r²SCAN with HSE06 band edges predicts that a Pd-site vacancy in trigonal PdBaTeO6 (P312) (remark: further charges may be stable) has a (0/-) level relative to the valence band maximum of 1.93 eV, a (0/-) level's depth below the conduction band minimum of 1.39 eV, a (-/2-) level relative to the valence band maximum of 2.20 eV, a (-/2-) level's depth below the conduction band minimum of 1.12 eV, a (2-/3-) level relative to the valence band maximum of 2.76 eV and a (2-/3-) level's depth below the conduction band minimum of 0.56 eV. DD-RSH-CAM gives interstitial Ta in BiTaO4 (Pnna) a (5+/+) level relative to the valence band maximum of 3.63 eV and a (5+/+) level's depth below the conduction band minimum of 1.59 eV.